First-principles data

Crystal	Case	Theory	Remark	Integrated s spin density within the atom's PAW sphere [electrons]	Atomic p spin population (PAW sphere) [electrons]
low-density a-InGaZnO4 (ρ = 5.24 g/cm³)	O atom (neighbours Zn at 1.90 Å (which has 4 O), In at 2.04 Å (4 O), In at 2.15 Å (5 O); 2.36 Å from the defect) at an O vacancy with one H 4.1 Å away (charge 0; as H on metal; the missing O was bonded to 2 In and 1 Zn; the metals nearest to the vacant site are In at 1.8 Å, In at 1.9 Å, Zn at 2.2 Å, Zn at 2.5 Å and In at 3.5 Å)	r²SCAN	a learned potential made the glass; this form is never the stable one in HSE06	0.005	0.081